Simulation summary

We ran DFT (PBEsol) on CuGa7 [Fm-3m] (on the lattice of AgGa7) and found that its average nearest-neighbor distance is 2.909 Å and its ⟨d⟩ from the Cu site to its 12 NNs is 2.909 Å. We ran DFT (r2SCAN) on CdZnTe2 [Pmc21] (+1.5% shear strain between [100] and [001]) (remark: without LO-TO splitting) and found that its highest Γ-point phonon frequency is 176 cm⁻¹. We ran PET-OMat-S (machine-learned potential) on Ba2SeS2 [C2/m] and found that its G_VRH is 15.42 GPa, its E_VRH is 40.76 GPa, its max. Γ phonon freq. (computed cell) is 237.0 cm⁻¹, its Voigt-Reuss-Hill Poisson ratio ν_VRH is 0.321, its isotropic aggregate VP is 3.673 km/s and its transverse elastic wave velocity in the polycrystal is 1.885 km/s. When SeO2 [Fdd2] is calculated with DFT (r2SCAN) (remark: without LO-TO splitting), the highest Γ-point phonon frequency is 852 cm⁻¹. When tetragonal perovskite SrRuO3 [I4/mcm] (under biaxial strain of +0.5% in the (110) plane) is calculated with DFT (PBEsol), the minimum optical phonon frequency ω_min at the Γ point (imaginary modes negative) is -72.51 cm⁻¹. We ran AM05 on Cu2CdSiSTe2Se [Cm] (+3.6% [100]/[010] shear strain) and found that its calculated minimum direct band gap is 0.349 eV. When Ba2CuTeO6 [I4/mmm] is calculated with DFT (PBEsol) (remark: doubtful: two programs disagree under PBEsol), the spin polarization near the Fermi level is -27.14 %. As measured, BaAg2SiSe4 (tetragonal, I-42m) has a density of 5.631 g/cm³ (calculated from X-ray cell). We ran hybrid DFT (HSE06) on BaAg2SiSe4 [I222] and found that its D_calc is 5.441 g cm⁻³, its average nearest-neighbor distance is 2.505 Å, its unit cell dimension a is 7.009 Å, its length of lattice vector b is 7.276 Å, its c-axis lattice parameter is 8.343 Å and its mean bond length at the Ag site for 2-fold coordination is 2.612 Å. We ran DFT (PBEsol) on Mg3ZnSn2O8 [R-3m] and found that its minimum optical phonon frequency ω_min at the Γ point (imaginary modes negative) is 141.2 cm⁻¹. We ran SOGGA on Rh3Pt3Au2Zn4 [I4/mmm] and found that its formation energy per atom is -0.26 eV/atom. When HfTi3C2N2 [I4/mmm] is calculated with DFT (r2SCAN), the calculated band gap Eg is 0.00 eV. We ran MACE-MPA-0 (machine-learned potential) on Hf4PbGe [I422] (remark: without LO-TO splitting) and found that its highest Γ-point phonon frequency is 197 cm⁻¹. When TaPt2 [I4/mmm] is calculated with hybrid DFT (HSE06), the density of states within about 0.2 eV of the Fermi energy is 0.295 states/eV per atom, the average band velocity magnitude at EF is 6.604 10⁵ m/s, the G_VRH is 85.67 GPa, the E_VRH is 232.9 GPa, the second-order elastic constant C11 is 335.3 GPa and the second-order elastic constant C12 is 292.5 GPa. We ran r²SCAN+D3(BJ) on RbBrF2 [R-3m] (-2.25% (0001) biaxial strain, out-of-plane dimension fixed) and found that its calculated minimum direct band gap is 3.503 eV. When BaSrPd4Sn4 [P-1] is calculated with PET-OMAD-S (machine-learned potential), the transverse elastic wave velocity in the polycrystal is 1.351 km/s and the Debye temperature from elastic constants is 157.9 K. Experimentally, unstrained AlP (F-43m) has a smallest direct gap of 3.6 eV (298 K, at zone centre). We ran DFT (LDA) on AlP [P42/mnm] (under biaxial strain of +3% in the (100) plane) and found that its calculated minimum direct band gap is 1.161 eV.